Computed values

[PBEsol ΔSCF on r²SCAN+rVV10 geometries] Si(100)-(2×1) with one OH and one H coadsorbed on each dimer in a non-alternating arrangement along the row, F atom (in a molecule with no bond to the surface; bonded to Cl; accepting an H bond from O; one of 2 alike) of intact adsorbed ClF3, coverage 0.85 per nm² (remark: the surface is metastable, as it has a lower form; at best metastable, as a reacted form is lower; less sure, as electrons probably drifted into a level that the hole pulls down): F 1s BE (vs. E_vac of the adsorbate-free surface, one-point calibration to experiment) = 688.74 eV
[r²SCAN ΔSCF on r²SCAN+rVV10 geometries] hydroxylated monoclinic HfO₂ (001) facet with 7.6 μ-OH groups per nm², F atom (in ClF2; bonded to Cl) of reacted ClF3 (split into ClF2 (on Hf and O) and F (on Hf)), coverage 0.95 per nm² (remark: its lab check passed, but had no case like this; other products may be lower; less sure, as electrons probably drifted into a level that the hole pulls down): F 1s BE (vs. E_vac of the adsorbate-free surface, one-point calibration to experiment) = 691.36 eV